PET-MAD-S 1.6 (machine-learned potential) run on HfNi4Al3 in R-3m, Pb substituting for Al (8-fold site), 1 in 12 finished: ΔE_sub = 2.80 eV
revTPSS run on Ti3Si in Pm-3n (remark: doubtful: it includes the strain energy of another functional's geometry) finished: enthalpy of formation = -0.51 eV per atom